Calculations on a slab cut parallel to the (100) plane of Ag₃Sn (t_film ≈ 9 Å, surface ∥ parent {11-20}_hex, Au replacing the outermost Ag) with DFT-r2SCAN (remark: doubtful) yield a density of states N(E) averaged over approximately EF ± 0.2 eV of 0.431 states/eV per atom. Calculations on a (100) slab of Sc₃Sb₂Te (C2/m) (14.5 Å thick film) with DFT-HSE06 yield a density of states N(E) averaged over approximately EF ± 0.2 eV of 0.346 states/eV per atom. Calculations on the (100) surface of KRh2P2 (I4/mmm) (7.8 Å film) with r2SCAN+D3(BJ)-ATM yield a density of states N(E) averaged over approximately EF ± 0.2 eV of 0.647 states/eV per atom. With DFT-HSE06, we obtain for a (101) slab of Y₂ScGe₂ (P4/mbm) (9.1 Å thick film) a density of states N(E) averaged over approximately EF ± 0.2 eV of 0.474 states/eV per atom. Calculations on a (010) slab of WSi₂C₃ (Imm2) (9.6 Å thick film) with BLYP yield a density of states N(E) averaged over approximately EF ± 0.2 eV of 0.272 states/eV per atom. Calculations on the (110) surface of Ti3PN (Cmcm) (12.1 Å film) with DFT-PBEsol yield a density of states N(E) averaged over approximately EF ± 0.2 eV of 0.673 states/eV per atom. With DFT (LDA), we obtain for a sheet of HfSnSSe3 (Pm) (3 layers) a density of states N(E) averaged over approximately EF ± 0.2 eV of 0.239 states/eV per atom. With r2SCAN+rVV10, we obtain for an ultrathin sheet of Hf₂TaS₃Te₃ (Cm) (1-layer-thick film) a density of states N(E) averaged over approximately EF ± 0.2 eV of 0.420 states/eV per atom. With r2SCAN-L, we obtain for BaSbAs (P2₁/m) (remark: doubtful) a density of states N(E) averaged over approximately EF ± 0.2 eV of 0.290 states/eV per atom. With SG4, we obtain for a (100) slab of Au₂Ag₂SnBi (I4mm) (8.3 Å thick film) a density of states N(E) averaged over approximately EF ± 0.2 eV of 0.423 states/eV per atom. Calculations on a (10-10) slab of La₃IrSn₃Ge₂ (P-62m) (13.2 Å thick film) with DFT-PBEsol (remark: doubtful: the cells may differ in a second way, such as a distortion that only some of them made, so their differences needn't come from the stated change) yield a density of states N(E) averaged over approximately EF ± 0.2 eV of 0.505 states/eV per atom. Calculations on a (010) slab of Sr₂AgGa (Amm2) (4.5 Å thick film) with DFT-PBEsol (remark: doubtful) yield a density of states N(E) averaged over approximately EF ± 0.2 eV of 0.716 states/eV per atom.